Within r2SCAN+rVV10, LaSrTe2 [P-3m1, no. 164] is found to have a N(EF) including spin-orbit coupling of 0.39 per eV per atom.
BiZr6Mg [Amm2, no. 38] was studied in r2SCAN, where its N(EF) including spin-orbit coupling equals 0.92 per eV per atom.
Ga3Ta2Ti4C3 [C2/c, no. 15] was studied in r2SCAN, where its N(EF) including spin-orbit coupling equals 0.36 per eV per atom.
FeWP2 [P63/mmc, no. 194] was studied in r2SCAN, where its N(EF) including spin-orbit coupling equals 0.34 per eV per atom and its E_coh with spin-orbit coupling equals 5.14 eV atom⁻¹.
IrTa2S6 [C2/m, no. 12] was studied in r2SCAN+rVV10, where its N(EF) including spin-orbit coupling equals 0.25 per eV per atom and its E_coh with spin-orbit coupling equals 5.47 eV atom⁻¹.
Within r2SCAN, Zn5Au4Pd [P4/mmm, no. 123] is found to have a N(EF) including spin-orbit coupling of 0.27 per eV per atom.
Sn6AgNi [R-3, no. 148] was studied in r2SCAN, where its N(EF) including spin-orbit coupling equals 0.41 per eV per atom.
AuMn2Ge2 [Pmma, no. 51] was studied in r2SCAN, where its N(EF) including spin-orbit coupling equals 0.37 per eV per atom.